Computed values

Within HSE06 hybrid DFT, a (010) slab of WNb in No. 65 (6.8 Å thick layer) (remark: doubtful: it includes the strain energy of another functional's geometry) is found to have a surface energy of 3.10 J/m².
A (100) slab of Nb$_{2}$TiSi$_{2}$ in No. 127 (10.0 Å thick layer) was studied in r2SCAN+SOC (remark: doubtful: it includes the strain energy of another functional's geometry), where its surface energy equals 2.94 J/m².
Within GAM, a (10$\bar{1}$0) slab of Al$_{3}$NiY$_{3}$Ge$_{2}$ in No. 189 (17.9 Å thick layer) is found to have a surface energy of 1.31 J/m².
A (11$\bar{2}$0) slab of HfMgAs$_{2}$ in No. 160 (9.5 Å thick layer) was studied in r2SCAN+SOC (remark: doubtful: it includes the strain energy of another functional's geometry), where its surface energy equals 1.05 J/m².
A (11$\bar{2}$0) slab of HgGeS in No. 156 (5.3 Å thick layer) was studied in HSE06 hybrid DFT (remark: doubtful: it includes the strain energy of another functional's geometry), where its surface energy equals 0.24 J/m².
A (100) slab of stannite InZn$_{2}$CuS$_{4}$ in No. 121 (8.1 Å thick layer) was studied in DFT (PBEsol), where its surface energy equals 1.00 J/m².
Within rev-vdW-DF2, a (110) slab of AlAgYLa in No. 99 (5.0 Å thick layer) (remark: doubtful: it includes the strain energy of another functional's geometry) is found to have a surface energy of 1.09 J/m².
A (001) slab of CuPd$_{8}$Si$_{2}$ in No. 71 (5.7 Å thick layer) was studied in DFT (PBEsol), where its surface energy equals 1.76 J/m².
A (010) slab of Sn$_{2}$Ni in No. 62 (4.0 Å thick layer) was studied in TM (remark: doubtful: it includes the strain energy of another functional's geometry), where its surface energy equals 1.14 J/m².
The (101) surface of Ta5Mo4 in I4/mmm (12.1 Å film) was studied in DFT (PBEsol), where its surface energy equals 3.33 J/m².
Within TM, a (001) slab of Sn$_{3}$Se$_{4}$ in No. 12 (18.6 Å thick layer) (remark: doubtful: it includes the strain energy of another functional's geometry) is found to have a surface energy of 0.48 J/m².
The (110) surface of SrScCuSSe2 in Cmcm (3.7 Å film) was studied in r2SCAN meta-GGA, where its surface energy equals 0.75 J/m².
A (11$\bar{2}$0) slab of CuMgP in No. 186 (9.9 Å thick layer) was studied in DFT (PBEsol) (remark: doubtful: the cells may differ in a second way, such as a distortion that only some of them made, so their differences needn't come from the stated change), where its surface energy equals 0.92 J/m².
A (11$\bar{2}$0) slab of PdRh$_{2}$Ru in No. 166 (5.4 Å thick layer) was studied in DFT (PBEsol), where its surface energy equals 2.77 J/m².
A (100) slab of InPt$_{2}$Y$_{2}$ in No. 127 (7.7 Å thick layer) was studied in PET-MAD-S 1.6 (machine-learned potential), where its surface energy equals 1.39 J/m².
A (110) slab of HgMnK$_{2}$Cl$_{6}$ in No. 2 (10.8 Å thick layer) was studied in r2SCAN+rVV10 (remark: not the ground state; doubtful: it includes the strain energy of another functional's geometry), where its surface energy equals 0.24 J/m².